Within PBEsol, Ge₅Si (Imm2) (+0.75% (001) biaxial strain) is found to have a volume of 22.5 Å³ per atom.